Simulation summary

r²SCAN+rVV10 predicts that C2H5AgN2O5 (P21, monoclinic) has a CBM effective mass of 2.30 mₑ.
r²SCAN+U gives FeLiO4P (Pnma, orthorhombic) a CBM effective mass of 38.00 mₑ.